Calculated properties

Within r²SCAN, Ir5Fe (space group P2/m, #10) (remark: metallic, and in good metals electrons carry most of the heat) is found to have a B/G of 1.71, a longitudinal sound velocity vL of 5.40 km/s, a shear sound velocity of 3.09 km/s, a mean sound speed of 3.44 km/s, a Debye temperature of 425 K and a κ_min of 1.1 W/mK.
Within r²SCAN, Ir3CoK4S8 (space group R-3m, #166) is found to have an average electron effective mass of 0.86 m0.
Within r²SCAN, Rh3Te2 (space group Ibam, #72) is found to have a mean atoms-in-molecules (AIM) charge on Rh of -0.20 e and a mean atoms-in-molecules (AIM) charge on Te of 0.30 e.
thiourea (CH4N2S) (space group Pnma, #62) was studied in r2SCAN+rVV10, where its mean atoms-in-molecules (AIM) charge on C equals 0.97 e, its mean atoms-in-molecules (AIM) charge on H equals 0.46 e, its mean atoms-in-molecules (AIM) charge on N equals -1.30 e and its mean atoms-in-molecules (AIM) charge on S equals -0.22 e.
Within r²SCAN, Ru2FeTa (space group Fm-3m, #225) is found to have a colour parameter L* of 77, a colour parameter a* of 5, a colour coordinate b* of -4 and a chroma in the CIE L*a*b* colour space of 6.
CdNa2Si2S6 (space group Cc, #9) was studied in r²SCAN, where its average electron effective mass equals 0.59 m0.
Within r²SCAN, Sn4Pd (space group P4/nbm, #125) is found to have an ε1 at 633 nm of -22 and an Im(ε) at 633 nm of 26.
Within r²SCAN, ZnFe3V2 (space group P4/mmm, #123) is found to have an unscreened free-carrier plasma energy ħω_p of 2.89 eV, a lowest principal unscreened plasma frequency of 1.68 eV, a lowest volume plasmon energy Ep of 15.06 eV, an αs (opaque sample) of 41 %, a T_vis of a 10 nm film of 18 % and an energy width ΔE of the hyperbolic window of 0.00 eV.
Within r²SCAN, Pt2CoZr6 (space group Amm2, #38) is found to have an absorption cross section per unit volume of a small sphere in water from 400 to 700 nm of 14 μm²/μm³ and an absorption cross section per unit volume of a small sphere in water from 700 to 1350 nm of 4.5 μm²/μm³.
Al8Ni4Ca (space group I4/mmm, #139) was studied in r²SCAN, where its magnitude of the Ni quadrupole coupling constant equals 10.4 MHz and its highest Ni NQR frequency equals 5.37 MHz.
Within r²SCAN, CrB-type HfAl (space group Cmcm) is found to have a ρλ along the worst axis of 21.1 ×10⁻¹⁶ Ω m².
Within r²SCAN, ScRh2Si (space group Cmcm) is found to have a principal component of the electric field gradient at the scandium site of -1.61 ×10²¹ V/m², an EFG asymmetry (Sc) of 0.27, a magnitude of the Sc quadrupole coupling constant of 8.58 MHz, a highest Sc NQR frequency of 1.83 MHz, a principal component of the electric field gradient at the rhodium site of 5.49 ×10²¹ V/m² and an EFG asymmetry (Rh) of 0.60.